Calculations on [Ca(H₂O)₈]²⁺ + C₆H₄O₂²⁻ = [Ca(C₆H₄O₂)(H₂O)₆] + 2 H₂O (aqueous) (ligand, in any protonation state: catecholate) with PBE0-D3(BJ)/SMD//B3LYP-D4 with 12 explicit outer waters (remark: the same calculation in ωB97M-V/SMD missed its lab check; the method's mean absolute error on like measurements is 2.2 log units) yield a log10 of the association constant at 25 °C of 8.1.
With CCSD(T)//ωB97X-D3(BJ), we obtain for the gas-phase ion-pair formation e⁻ + SnH2(SiH3) → SnH2⁺ (as loosely held pieces) + SiH3⁻ + e⁻ (remark: not checked against measurements) a thermochemical threshold Eth(0 K) of 8.07 eV.
With RPBE//rev-vdW-DF2, we obtain for the reaction CH3CO* + O* → CH2CO* + OH* on Ru(10-15) an activation barrier with respect to the separately adsorbed reactants of 1.53 eV.
Calculations on an ordered monolayer of the alkyne C14H26 (Ge-H* + R-C≡CH → Ge-CH=CHR*, R = dodecyl) on (2×1)-reconstructed Ge(100) surface with each dimer atom capped by a single H (3.13 molecules per nm², 1 per cell) with optB88-vdW on rev-vdW-DF2 geometries (remark: this kind of calculation missed its lab check; such changes were mostly too negative) yield a coating-induced work function change Δφ from the vacuum level shift under flat-band conditions of -0.78 eV.
With r²SCAN+rVV10, we obtain for wurtzite Al₀.₇₅Sc₀.₂₅N with Be on 12.5% of the cation sites and compensating vacancies on 4.17% of the N sites (stress-free, one quasi-random Al30Sc12Be6N46 cell, single domain) (remark: this method missed its lab check; functionals disagree widely) a piezoelectric charge coefficient (d33) of 17.3 pm/V and an effective thin-film piezoelectric constant d33,f, clamped in plane, along c of 9.54 pm/V.
Calculations on the reaction GaCl3(g) → GaCl2* + Cl* (dissociative adsorption; GaCl2 goes to the Ga adatom and Cl to the Ga rest atom) at an adatom and the nearest rest atom (bare Ga and bare Ga) on GaN(0001)-(2×2)-Ga_ad, clean surface (1.05 nm² cell) with r²SCAN+rVV10 (remark: this method missed its lab check on barriers; the saddle may be that of another motion) yield an Ea (relative to the adsorbed state) of 0.53 eV, an ETS − E(separated reactants) of -2.65 eV and a reverse barrier of 0.93 eV.
Calculations on a stack of 5 MoS₂ monolayers arranged as AbA CaC AcA CaC AbA (sites lettered from the bottom, anions in capitals) with HSE06 on r²SCAN+rVV10 geometries (remark: not checked against measurements) yield a conduction band minimum at K relative to the top vacuum level of -4.269 eV, a share of the CBM partial charge density in layer 1 from the bottom of 0.00 %, a share of the CBM partial charge density in layer 2 from the bottom of 33 %, a share of the CBM partial charge density in layer 3 from the bottom of 33 %, a share of the CBM partial charge density in layer 4 from the bottom of 33 % and a share of the CBM partial charge density in layer 5 from the bottom of 0.00 %.
Calculations on Ti-substituted HfO₂ (monoclinic, P21/c) with a Ti cation fraction of 6.25% (clamped to the polar phase's (111) plane at +3% biaxial strain, in its own lowest orientation, one quasi-random Hf30Ti2O64 cell) with PBEsol (remark: not checked against measurements) yield a min(apc, bpc, cpc) of 4.935 angstrom, a second-longest pseudocubic lattice parameter of 5.113 angstrom and a longest pseudocubic lattice constant of 5.303 angstrom.